- a-InGaZnO4 at a low density of 5.53 g/cm³, In atom (neighbours O at 2.09, 2.15, 2.18, 2.20, 2.25 and 2.26 Å; nearest metal Ga at 2.79 Å; 4.91 Å from the defect) at an O vacancy holding one H (charge 0; as H on metal; the missing O was bonded to 2 In and 1 Zn; nearest metals In at 1.9 Å, In at 2.3 Å, Zn at 2.4 Å, In at 3.2 Å and Zn at 3.3 Å): HSE06 on r²SCAN geometries (remark: not checked against measurements; a learned potential made the glass; this method's Ga and In couplings were 30 to 70% too small in two measured radicals; the isotropic part lacks core polarization; this form is never the stable one in HSE06) isotropic ¹¹⁵In HFCC 70.2 MHz, smallest-magnitude eigenvalue of the In-115 hyperfine matrix 69.1 MHz, principal hyperfine parameter A_ii of ¹¹⁵In (second largest in magnitude) 69.7 MHz, largest-magnitude principal value of the ¹¹⁵In hyperfine tensor 71.7 MHz
- 7.6×10²⁰ cm⁻³ Sb-doped SiC (polytype 3C, F-43m, Si-site dopant fraction 1.56%), periodic dopants in charge state q = 0, undoped lattice parameters from r2SCAN, w/o SOC: LAK on r²SCAN geometries (remark: not checked against measurements) VBM shift upon doping, with host-core alignment -0.030 eV, spectral weight retained by the valence band edge 99 %, atom-projected weight of Sb at the valence band edge E_V 0.6 %, CBM energy of the doped crystal relative to the pristine CBM, after alignment at the host cores -0.068 eV, Bloch spectral weight of the CB edge 99 %, antimony character of the conduction band edge 4.7 %
- clean monoclinic HfO2(001), ordered monolayer of the carboxylic acid C19H38O2 (R-COOH → RCOO* + H*, R = octadecyl, H* on a surface anion), packing density 3.79 molecules/nm², 1 per supercell: rev-vdW-DF2 (remark: not checked against measurements; includes a rearrangement of the surface) energy of reaction per attached molecule starting from the unfunctionalised substrate and the gas (negative if downhill) -3.83 eV, area-normalized reaction energy with respect to the uncoated substrate and the vapor (negative values favorable) -14.5 eV/nm²
- gas-phase reaction As(OiPr)3 + H2O → As(OH)(OiPr)2 + iPrOH: transition-state theory on r²SCAN-D4//PBE0-D3(BJ) (remark: not checked against measurements; the barrier from the reactants' complex may be much higher) log10 of the pseudo-first-order rate constant in s⁻¹ at 100 Pa of co-reactant and 200 °C -7.5, log10 of the pseudo-first-order rate constant in s⁻¹ at 100 Pa of co-reactant and 300 °C -5.9, log10 of the pseudo-first-order rate constant in s⁻¹ at 100 Pa of co-reactant and 400 °C -4.7
- B1-phase Al0.67Sc0.33N with Zn occupying 4.17% and Ti occupying 4.17% of cation sites, no applied stress, one SQS realization with cell contents Al28Sc16Ti2Zn2N48: r²SCAN+rVV10 Ti effective coordination number 5.8, average bond distance of Ti to its bonded neighbors 2.074 Å, N effective coordination number 5.8, average bond distance of N to its bonded neighbors 2.102 Å
- SiF3-OGe(OH)3 + HF + H3O⁺ reaction (aqueous, Si-O cleavage, SiGe oxide cluster model), 3 additional explicit water molecules, 1 M preassociated etchant, associative pathway: ωB97M-V/C-PCM//B3LYP-D4 (remark: this method missed its lab check) Gibbs free energy barrier at 25 °C (largest rise from the reactants or any preceding minimum) 59.6 kJ mol⁻¹, log₁₀(k_TST/s⁻¹) per bond (25 °C, [preassociated etchant] = 1 M) 2.3
- Si–Cl bond cleavage in SiCl3-Cl by H2O in aqueous solution, in neat water with 3 additional explicit waters, associative route: LC-ωPBE-D3(BJ)/SMD//B3LYP-D4 (remark: this method missed its lab check) G(product complex) − G(separated reactants) at 25 °C -30.9 kJ mol⁻¹
- bare (0001) face of ruthenium, bis(ethylcyclopentadienyl)ruthenium adsorbed on a full inhibitor layer of 1,2,4-triazole (bound by triazole → C2H3N3*; 3.8 per nm²), lateral cell area: 1.57 nm²: rev-vdW-DF2//r²SCAN+rVV10 (remark: not checked against measurements) E_ads of the molecule (negative = bound) -0.71 eV
- the gas-phase dissociation PCl2(OSiMe3)⁻ → PCl(OSiMe3)⁻ + Cl: ωB97M-V//ωB97X-D3(BJ) (remark: not checked against measurements) ΔE of dissociation at 0 K 3.43 eV
- tetragonal (P42/nmc) HfO2 with Y on 9.38% of the cation sites and P on 9.38% of the cation sites, stress-free, one quasi-random Hf26Y3P3O64 cell: r²SCAN+rVV10 (remark: the tetragonal cell is distorted, and is tetragonal only on average; the cell is held, and may deform if free) mean Born dynamical charge of Y 3.97 e, mean Born dynamical charge of Hf 5.19 e, mean Born dynamical charge of P 4.07 e, mean Born dynamical charge of O -2.48 e
- atomic O adsorbed on Si-terminated tetragonal MoSi2(112) precovered with 12.1 O per nm², simulation cell of 1.24 nm² in the surface plane: rev-vdW-DF2 (remark: this method missed its lab check on clean surfaces; the surface itself rearranges; the layer rearranges into a higher form than its reference, and a lower one may exist; the layer has a lower arrangement that the search missed; may include a further rebuilding of the surface) reaction energy of formation from gaseous H2O and gaseous H2 -0.67 eV, shift in adsorption energy vs. the clean surface (positive if weaker) 0.22 eV
- near-surface H out-diffusion in Cu(100), H areal density 1.7 nm⁻², initial state: most stable site 2.15–4.3 Å deep, final state: most stable subsurface site ≤ 2.15 Å deep, no tunneling: r²SCAN+rVV10 + harmonic transition-state theory on rescaled rev-vdW-DF2 geometries and vibrations decadic logarithm of the 200 °C rate coefficient in s⁻¹ 7.7, decadic logarithm of the 300 °C rate coefficient in s⁻¹ 8.6, decadic logarithm of the 400 °C rate coefficient in s⁻¹ 9.3